With HSE06, we obtain for In₄Sb₃P in Pmm2, #25 a calculated electronic band gap of 0.3 eV.

Calculations on KGd(BH₄)₄ in P2₁/c, #14 with r²SCAN yield a magnetic polarization J of 0.37 T.